r2SCAN meta-GGA run on Ba4CaGe (space group P4/mmm) finished: mean atomic volume = 50 Å3/atom
r2SCAN meta-GGA run on Cs2PtH6 (space group Fm-3m) finished: formation energy per atom = -0.5 eV atom⁻¹
r²SCAN+DMFT at 600 K with a fixed double counting, paramagnetic run on Co₄NiGa₅ (space group P4/m, #83), double counting: fixed, kelvin: 600 finished: Eg (DMFT, paramagnetic) = 0.0 eV
r²SCAN+DMFT at 600 K with J = 0.95 eV and a fixed double counting, paramagnetic run on AcFe2Ge2 (space group I4/mmm), j: 0.95, double counting: fixed, bands: r2scan, kelvin: 600 finished: Eg (DMFT, paramagnetic) = 0.0 eV, maximum persistent local moment μ_loc (one Cartesian component, paramagnetic DMFT) = 1.40 μB, largest equal-time local moment along one axis in DMFT = 2.23 μB
a learned potential, on a structure that the potential relaxed and DFT didn't run on Be₂Si₂C₃ (space group I4̄m2, #119) finished: V_MLIP (MLIP-relaxed geometry, not DFT-relaxed) = 8.71 Å3/atom, E_f (MLIP energy and geometry, not DFT-relaxed) = -0.169 eV atom⁻¹, MLIP energy above competing phases (MLIP-relaxed structure, no DFT relaxation) = 188 meV atom⁻¹
r²SCAN+U run on CoWO3(BO3) (space group P-1) finished: density = 6.32 g/cm3, energy relative to competing phases = 98 meV atom⁻¹
r²SCAN+U run on BaLaMnF7 (space group P-1) (remark: the magnetic order is undecided) finished: maximum local magnetic moment = 4.24 μB, saturation magnetisation μ_0M_s = 0.00 T, ferromagnetic stabilization energy relative to the lowest competing magnetic order = 0.0 meV per magnetic atom
r2SCAN meta-GGA run on double perovskite Ba₂MgTeO₆ finished: incompressibility = 126 GPa
r2SCAN meta-GGA run on LaPdBi (space group P6₃mc, #186) finished: incompressibility = 74 GPa
r²SCAN+rVV10 run on Sc7Zr3S12 (space group P-3) finished: modulus of rigidity = 50 GPa, E = 127 GPa
r2SCAN meta-GGA run on Cs2MnH9 (space group P63/mmc) finished: average H₂ desorption energy for complete release = 0.44 eV per molecule, relative mass loss Δm/m0 on full H₂ removal = 2.75 %
r²SCAN+rVV10 run on Ga₂TeSe₂ (space group Cc, #9), (110)-oriented surface (remark: may be polar) finished: specific surface energy = 0.6 J/m^2
r2SCAN meta-GGA run on InSi₆ (space group R3, #146) finished: formation energy per atom = 0.2 eV atom⁻¹
r²SCAN+U run on Cu₂BeO₄ (space group Fd3̄m, #227) finished: mean atomic volume = 9 Å3/atom
r2SCAN meta-GGA run on Zr₆NS₅O₂₁F₁₅ (space group P1, #1) finished: density = 2.71 g/cm3, energy relative to competing phases = 87 meV atom⁻¹, E_coh = 5.24 eV atom⁻¹
r²SCAN+U run on FeScRuO₅ (space group C2/m, #12) finished: mean atomic volume = 11 Å3/atom
r²SCAN+U run on MnSi₂B₂O₈ (space group P321, #150) finished: mean atomic volume = 10 Å3/atom
r²SCAN+U+rVV10 run on Bi₂FePdO₆ (space group Pm, #6) finished: mean atomic volume = 13 Å3/atom
r²SCAN+U run on AgV₂O₅ (space group C2/m, #12) finished: density = 5.10 g/cm3, energy relative to competing phases = -6 meV atom⁻¹
r²SCAN+U+rVV10 run on TiCF₇ (space group P2₁, #4) finished: mean atomic volume = 12 Å3/atom
r2SCAN meta-GGA run on Co2Pd7Te6 (space group C2) finished: magnetization M = 0.0 Bohr magnetons per atom
r2SCAN meta-GGA run on CrSi₃ (space group Fmmm, #69) finished: formation energy per atom = 0.1 eV atom⁻¹
r²SCAN+rVV10 run on BiIr₂O₇ (space group Pca2₁, #29) finished: density = 10.14 g/cm3, energy relative to competing phases = 47 meV atom⁻¹, E_coh = 4.69 eV atom⁻¹, total DOS at the Fermi energy = 0.44 per eV per atom
r2SCAN meta-GGA run on NiScO2 (space group C2/m) finished: magnetization M = 0.0 Bohr magnetons per atom
r²SCAN+rVV10 run on NbCuSiSb (space group P4mm, #99) finished: formation energy per atom = -0.3 eV atom⁻¹
r²SCAN+rVV10 run on Ir₂VO₇ (space group Pna2₁, #33) finished: density = 8.71 g/cm3, energy relative to competing phases = 79 meV atom⁻¹, E_coh = 5.40 eV atom⁻¹, total DOS at the Fermi energy = 0.35 per eV per atom
r2SCAN meta-GGA run on Mn₄Si₃ (space group R3̄, #148), treated as non-magnetic finished: density = 6.82 g/cm3, E_coh = 3.91 eV atom⁻¹, total DOS at the Fermi energy = 1.146 per eV per atom
HSE06 hybrid DFT run on Al₂Sb₃F₁₅ (space group P31m, #157) finished: calculated lowest direct bandgap = 6.80 eV, calculated band gap including spin-orbit coupling = 6.65 eV
r2SCAN meta-GGA run on Mg6As (space group P21/m) finished: density = 2.34 g/cm3, energy relative to competing phases = 47 meV atom⁻¹, E_coh = 2.11 eV atom⁻¹, total DOS at the Fermi energy = 0.26 per eV per atom
r2SCAN meta-GGA run on Na₄RuO₄ (space group I4/m, #87) finished: formation energy per atom = -1.5 eV atom⁻¹
r2SCAN meta-GGA run on Gd₂IrO₅ (space group Immm, #71) (remark: the magnetic order is undecided) finished: magnetization M = 0.0 Bohr magnetons per atom
derived from DFT (r²SCAN) run on Ag2MgSiS4 (space group I-42m) finished: Eg (r2SCAN starting point of G0W0) = 1.98 eV